Simulation summary

Q: What does r2SCAN with HSE06 band edges give for a Cr interstitial defect ($\mathrm{Cr_{i}}$) in tetragonal perovskite PbTiO$_{3}$ (remark: further charges may be stable)?
A: The full width at half maximum of the emission band at 300 K for electron capture at charge +3 is 0.48 eV.

Task: estimate the r2SCAN+rVV10 result for VHSe2 (R3m).
Answer: E$_{exfol}$ 22.6 meV Å⁻², energy of exfoliation 51 meV per atom, single-layer ionisation potential 6.14 eV and monolayer electron affinity χ 4.39 eV

Q: What does HSE06 hybrid DFT give for an Al–Ta defect pair ($\mathrm{Al_{Hf}}$–$\mathrm{Ta_{Hf}}$) in monoclinic ordered Hf$_{0.5}$Zr$_{0.5}$O$_{2}$ (Pc) (an ordered alloy) (remark: some electrons of Al_Hf–Ta_Hf(-4) may be the host's own; Al_Hf–Ta_Hf(-4) may not be converged; some electrons of Al_Hf–Ta_Hf(-5) may be the host's own; Al_Hf–Ta_Hf(-5) may not be converged)?
A: The (-5/-4) charge transition level above the VBM is 5.42 eV and the (-5/-4) charge transition level below the CBM is 0.16 eV.

Task: estimate the r2SCAN+rVV10 result for the (110) facet of tetragonal ZnGaAlTe$_{4}$ (I$\bar{4}$) (terminated by half a plane of GaTe$_{2}$ over Te, from the bulk band edges).
Answer: electron affinity (EA) 4.33 eV

Q: What does r2SCAN with HSE06 band edges give for a F interstitial ($\mathrm{F_{i}}$) in monoclinic LiTiF$_{5}$ (C2/c) (in the growth that favours it most)?
A: The energy of defect formation with the Fermi level at the gap centre is 0.58 eV.

Q: What does HSE06 hybrid DFT give for a Cr-for-Ga substitution ($\mathrm{Cr_{Ga}}$) in orthorhombic perovskite YGaO$_{3}$?
A: The (+2/+3) charge transition level above the VBM is 0.10 eV, the (+2/+3) charge transition level below the CBM is 5.72 eV, the (+1/+2) charge transition level above the VBM is 0.69 eV, the (+1/+2) charge transition level below the CBM is 5.13 eV, the (0/+1) charge transition level above the VBM is 1.63 eV and the (0/+1) charge transition level below the CBM is 4.18 eV.

Task: estimate the r2SCAN+rVV10 result for the (110) facet of monoclinic Tl$_{2}$Sn$_{2}$S$_{3}$ (C2/c) (terminated by Tl over S).
Answer: surface energy σ 0.29 J m⁻²

Task: estimate the r2SCAN meta-GGA result for Cu at infinite dilution in beta-Mn-type Mo$_{3}$Al$_{2}$C (remark: it replaces Al; with a chemical potential of -0.44 eV for the replaced atom).
Answer: solution energy relative to the elemental solute -0.50 eV